First-principles data

Task: estimate the a learned potential, which relaxed it where DFT didn't result for LiMgPb (P6̄2m).
Answer: volume, as a learned potential alone relaxes it 22.27 Å³ per atom, formation energy, as a learned potential alone relaxes it -0.274 eV per atom and energy above rivals, as a learned potential alone relaxes it 13 meV per atom